{"compound": "a-InZnO (In:Zn = 1:1)", "system": "H atom (neighbours In at 1.81 Å (which has 5 O), In at 2.22 Å (4 O), In at 2.36 Å (4 O); nearest O at 2.42 and 2.84 Å; H at 2.25 Å) at an O vacancy holding two H (charge 0; as two H on metals; the missing O was bonded to 4 In; nearest metals In at 2.1 Å, In at 2.2 Å, In at 2.2 Å, In at 2.3 Å and Zn at 3.5 Å)", "method": "HSE06 on r²SCAN geometries", "remark": "such values missed their lab check, which had only other elements; a learned potential made the glass", "²H NMR quadrupolar coupling parameter C_Q [MHz]": 0.057, "η_Q": 0.27}